Simulation summary

surface reaction CH3CH2I* → CH3CHI* + H* over Ir(111) at a Me-amd coverage of 2.5 per nm², 1.61 nm² cell, Me-amd: N,N'-dimethylacetamidinate by harmonic transition-state theory on RPBE//rev-vdW-DF2 -> common logarithm of the rate constant of the back reaction in s⁻¹ per site, at 300 °C and unit coverages 3.7
the reaction SiH3Cl* → SiH3* + Cl* on Ni/Si-terminated NiSi(111) precovered with 1.3 iPr-amd per nm², 1.54 nm² cell, iPr-amd: N,N'-diisopropylacetamidinate by harmonic transition-state theory on RPBE//rev-vdW-DF2 (remark: only an estimate, as no saddle converged) -> common logarithm of the rate constant of the back reaction in s⁻¹ per site, at 300 °C and unit coverages -3.0, log10(sr) at 300 °C, with sr the reactive sticking coefficient without blocking by the layer -13.2
Si3H8* → SiH3SiH2SiH2* + H* on Ni-precovered, Si-terminated NiSi2(111) (15.6 Ni/nm²), supercell area of 1.15 nm² by harmonic transition-state theory on rev-vdW-DF2 (remark: this method missed its lab check on clean surfaces' barriers; an adsorbate has partly split; an adsorbed state may be short-lived) -> common logarithm of the rate constant of the back reaction in s⁻¹ per site, at 300 °C and unit coverages 7.3
elementary step AlI4* + * → AlI3* + I* on Al3Ti(110) with Al termination by harmonic transition-state theory on rev-vdW-DF2 (remark: this method missed its lab check on barriers) -> common logarithm of the rate constant of the back reaction in s⁻¹ per site, at 300 °C and unit coverages -1.8
elementary step CCHCH2CCCHCHC* → CCH2CHC* + CCHCHC* on Rh(211) at an O precoverage of 5.6 nm⁻², supercell area of 1.07 nm² by harmonic transition-state theory on rev-vdW-DF2 (remark: this method missed its lab check on clean surfaces' barriers; the layer rearranges into a higher form than its reference, and a lower one may exist; the barrier may be too high, as the path starts above the reactants' lowest state; the saddle has no imaginary mode on a rigid slab; the surface itself rearranges; the search may have missed a lower arrangement of the layer) -> common logarithm of the rate constant of the back reaction in s⁻¹ per site, at 300 °C and unit coverages -1.6
elementary step Al(CH3CH(CH2)CH3)(Cp)* → Al(CH3CH(CH2)CH3)* + (Cp)* on the mixed Al/Ru termination of RuAl(110) by harmonic transition-state theory on optB88-vdW//rev-vdW-DF2 (remark: the same calculation in rev-vdW-DF2 missed its lab check on barriers) -> common logarithm of the rate constant of the back reaction in s⁻¹ per site, at 300 °C and unit coverages 8.5
reaction CH3OH* + F* → CH3O* + HF* on Ru(0001) precovered with 11.8 F per nm², supercell area of 1.02 nm² by harmonic transition-state theory on r²SCAN+rVV10//rev-vdW-DF2 (remark: the same calculation in rev-vdW-DF2 missed its lab check on clean surfaces' barriers; an adsorbed state may be short-lived; only an estimate, as no saddle converged) -> common logarithm of the rate constant of the back reaction in s⁻¹ per site, at 300 °C and unit coverages 2.9
SiH3CH3* dissociation to SiH2CH3* + H* on the Co/Si termination of CoSi(100), Cp-precovered at 1.9 nm⁻², supercell area of 1.56 nm² by harmonic transition-state theory on r²SCAN+rVV10//rev-vdW-DF2 (remark: the same calculation in rev-vdW-DF2 missed its lab check on clean surfaces' barriers; the slab's lower magnetic state isn't used) -> common logarithm of the rate constant of the back reaction in s⁻¹ per site, at 300 °C and unit coverages 8.3, log10(sr) at 300 °C, with sr the reactive sticking coefficient without blocking by the layer 0.0
the reaction H2* → 2 H* on Mo(321) precovered with 2.4 acac per nm², 1.67 nm² cell, acac: acetylacetonate by harmonic transition-state theory on RPBE//rev-vdW-DF2 -> common logarithm of the rate constant of the back reaction in s⁻¹ per site, at 300 °C and unit coverages 3.9, log10(sr) at 300 °C, with sr the reactive sticking coefficient without blocking by the layer -0.8
the reaction Al(N(CH3)2)(EtCp)* → Al(N(CH3)2)* + (EtCp)* on Al-terminated NiAl(100) by harmonic transition-state theory on optB88-vdW//rev-vdW-DF2 (remark: the same calculation in rev-vdW-DF2 missed its lab check on barriers; the barrier may be far too high, as the top wasn't joined to the reactant; no saddle, as the path falls straight to the products) -> common logarithm of the rate constant of the back reaction in s⁻¹ per site, at 300 °C and unit coverages 1.9
SiClCH2CHCH2* dissociation into CH2CHCH2* and SiCl* on the Co/Si-terminated CoSi2(110) surface by harmonic transition-state theory on optB88-vdW//rev-vdW-DF2 (remark: the same calculation in rev-vdW-DF2 missed its lab check on barriers; a lower minimum than the products' lies just after the saddle) -> common logarithm of the rate constant of the back reaction in s⁻¹ per site, at 300 °C and unit coverages 4.5
Zn(C2H5)2* + WCl5* → Zn(C2H5)2Cl* + WCl4* on W(110) by harmonic transition-state theory on optB88-vdW//rev-vdW-DF2 (remark: the same calculation in rev-vdW-DF2 missed its lab check on barriers; a bond is so stretched that an adsorbate may be little more than its pieces; only an estimate, as no saddle converged) -> common logarithm of the rate constant of the back reaction in s⁻¹ per site, at 300 °C and unit coverages 13.1